DFT results

We ran optB88-vdW//rev-vdW-DF2 on the reaction RuO4* → RuO3* + O* on Ru(0001) precovered with 9.8 O per nm² (1.02 nm² cell) (remark: the same calculation in rev-vdW-DF2 missed its lab check on clean surfaces' barriers; the saddle has no imaginary mode on a rigid slab; the layer rearranges into a higher form than its reference, and a lower one may exist; it binds differently on the clean surface; the clean surface's value is doubtful) and found that its energy of the transition state less that on the clean surface, both relative to the gas is 2.41 eV. We ran RPBE//rev-vdW-DF2 on the reaction MoCp(CO)2(NO)* → Mo(CO)2(NO)* + (Cp)* on Mo(110) precovered with 1.7 (Cp) per nm² (lateral cell area: 1.75 nm²) (remark: the barrier may be too high, as the path starts above the reactants' lowest state; the clean surface's value is doubtful) and found that its energy of the transition state less that on the clean surface, both relative to the gas is 0.69 eV.